First-principles data

With PBEsol on HSE06 geometries, we obtain for a Zn_{C} center in diamond (carbon) (q = -1, S = 1/2, approximately C_3v symmetry) (remark: a mean over unlike nuclei or directions) a net spin on all the C atoms of 0.86 electrons and a net spin on all the Zn atoms of 0.14 electrons.